formula & space group & system & method & remark & result \\
\hline
hexagonal Sc$_{6}$NiTe$_{2}$ & P$\bar{6}$2m, No. 189 & - & DFT-r2SCAN & - & Sc 3d contribution to N(E$_{F}$) in states per eV per Sc atom 1.29; Ni 3d contribution to N(E$_{F}$) in states per eV per Ni atom 0.62; Te 5s contribution to N(E$_{F}$) in states per eV per Te atom 0.005; Te 5p contribution to N(E$_{F}$) in states per eV per Te atom 0.055 \\
tetragonal Y$_{8}$SnSb$_{5}$ & I$\bar{4}$, No. 82 & 119Sn Mössbauer spectrum & r2SCAN+rVV10 & - & isomer shift (IS) at the Sn site relative to CaSnO$_{3}$ or SnO$_{2}$ 1.79 mm/s; tin quadrupole splitting Δ -0.45 mm/s; V$_{zz}$(Sn) 5.46 ×10²¹ V/m²; η$_{Q}$(Sn) 0.00 \\
rhombohedral Na$_{3}$Cr$_{3}$TiS$_{8}$ & R$\bar{3}$m, No. 166 & - & DFT-r2SCAN & - & formation enthalpy -1.31 eV atom⁻¹ \\
tetragonal Sr$_{2}$IrPd$_{3}$Ga$_{4}$ & P$\bar{4}$m2, No. 115 & - & DFT-r2SCAN & - & D(E$_{F}$) 0.41 per eV per atom \\
MnTiTeO6 & P-31c & - & r2SCAN+U shifted to the HSE06 gap & - & direct absorption edge (α = 1 μm⁻¹) 3.33 eV; calculated absorption onset relative to the band gap 0.25 eV; direct absorption edge (α = 10 μm⁻¹) 3.54 eV; absorption coefficient at 589 nm from direct transitions 0.00 per μm; ideal solar cell efficiency η (thickness L = 0.5 μm, direct absorption) 1.7 % \\
MgGa2Al2 & I4/mmm & - & DFT-r2SCAN & metallic, and in good metals electrons carry most of the heat & K/G 3.83; v$_{l}$ 4.87 km s⁻¹; transverse elastic wave velocity v$_{t}$ 2.14 km s⁻¹; average sound velocity 2.42 km s⁻¹; Debye temperature 272 K; κ$_{min}$ 0.73 W/(m K) \\
triclinic Mn$_{3}$OCl$_{5}$ & P$\bar{1}$, No. 2 & - & r2SCAN+U+rVV10 & - & formation enthalpy -1.55 eV atom⁻¹ \\
tetragonal Zr$_{4}$AgAu$_{3}$ & P4mm, No. 99 & - & DFT-r2SCAN & - & 4d-projected electron count per Zr site in the occupied bands 3.1; centroid of the occupied Zr 4d PDOS (E$_{F}$ = 0) -1.82 eV; 4d-projected electron count per Ag site in the occupied bands 9.7; centroid of the occupied Ag 4d PDOS (E$_{F}$ = 0) -5.37 eV; 5d-projected electron count per Au site in the occupied bands 9.6; centroid of the occupied Au 5d PDOS (E$_{F}$ = 0) -5.15 eV \\
tetragonal K$_{2}$FeF$_{4}$ & I4/mmm, No. 139 & - & r2SCAN+U & - & effective mass of holes in the a–b plane 39 m_0 \\
tetragonal Cu$_{4}$CdZnSn$_{2}$S$_{8}$ & P$\bar{4}$2m, No. 111 & - & r2SCAN with spin–orbit coupling & - & valence-band spin-splitting energy 0.00 meV; valence-band spin-splitting constant 0.07 eV Å; conduction-electron spin splitting 2 meV; conduction-band spin-splitting coefficient α 0.26 eV Å \\
orthorhombic YbNiGa$_{2}$ & Cmcm, No. 63 & - & DFT-r2SCAN & - & Yb 5d contribution to N(E$_{F}$) in states per eV per Yb atom 0.48; Yb 4f contribution to N(E$_{F}$) in states per eV per Yb atom 1.76; Ni 3d contribution to N(E$_{F}$) in states per eV per Ni atom 0.41; Ga 4s contribution to N(E$_{F}$) in states per eV per Ga atom 0.041; Ga 4p contribution to N(E$_{F}$) in states per eV per Ga atom 0.39 \\
monoclinic BaLaAgO$_{3}$ & P2$_{1}$/m, No. 11 & - & DFT-r2SCAN & - & bulk modulus B 78 GPa \\
hexagonal ScNbN$_{2}$ & P6$_{3}$/mmc, No. 194 & - & DFT-HSE06 & - & calculated E$_{g}$^dir 0.43 eV; calculated E$_{g}$^SOC 0.37 eV; calculated direct band gap with SOC 0.37 eV \\
monoclinic CuZn$_{2}$In & P2$_{1}$/m, No. 11 & - & DFT-r2SCAN & - & D(E$_{F}$) 0.29 per eV per atom \\
orthorhombic MgPdPt$_{2}$O$_{6}$ & Cmmm, No. 65 & - & DFT-r2SCAN & - & first-order pressure coefficient of the electronic gap 16.3 meV/GPa; calculated volume deformation potential of the band gap a$_{V}$ -3.39 eV; calculated logarithmic volume derivative of the minimum direct bandgap -3.47 eV; bulk modulus B 207 GPa \\
rhombohedral InSb$_{2}$Se & R3m, No. 160 & - & r2SCAN+rVV10 & - & elastic shear modulus 12.8 GPa; modulus of elasticity 34.4 GPa; transverse contraction ratio 0.34; density ρ 6.35 g/cm³; bulk modulus B 32.2 GPa; universal elastic anisotropy index 0.68 \\